PET-OMAD-S (machine-learned potential) run on LaSbO4 (Cmmm) finished: shear modulus (Hill average) = 34.15 GPa, Young's modulus (Hill average) = 94.52 GPa, Poisson's ratio (Hill average) = 0.384, longitudinal speed of sound in a polycrystal = 5.515 km/s, transverse speed of sound in a polycrystal = 2.396 km/s, elastic Debye temperature = 325.9 K
WC run on Mn4TiSc (F-43m), -3% biaxial strain parallel to (111), zero out-of-plane strain finished: net magnetic moment = 0.21 μB/atom
r2SCAN0 run on ordered MgSe0.5Te0.5 (P4/mmm) finished: computed band gap = 2.45 eV
r²SCAN run on AgCaP (P6_3/mmc) finished: highest zone-centre vibration of the computed cell = 311.3 cm⁻¹
GGA-PBEsol run on TaCoO3 (R-3), lattice fixed to that of CoVO3 finished: lowest optical phonon at the zone centre (negative if imaginary) = 130.1 cm⁻¹
GGA-PBEsol run on NaCsS (R-3m) finished: lowest optical phonon at the zone centre (negative if imaginary) = 46.93 cm⁻¹
rVV10 run on ordered In0.75Ga0.25Se0.5S0.5 (Cm) finished: formation energy = -0.53 eV/atom
r²SCAN run on ZrHf2Se5S (Cm) finished: formation energy = -1.53 eV/atom